Simulation summary

polar orthorhombic HfO2 (space group 29) with cation-site Al at 6.25% and compensating O vacancies on 1.56% of the O sublattice, (111) thin film, in-plane biaxial strain -2%, one Hf30Al2O63 quasirandom supercell, homogeneous ferroelectric switching with the path passing through the tetragonal polymorph by HSE06 on r2SCAN+rVV10 geometries (remark: the polar phase is strongly distorted; the tetragonal structure is distorted) → calculated Eg (at the transition state) 5.15 eV